DFT results

HSE06 hybrid DFT gives tetragonal Au1 Ba2 Mg1(1 1 0) surface [P4/mmm] (11.4 Å thin film) a vacuum work function of 2.4 eV.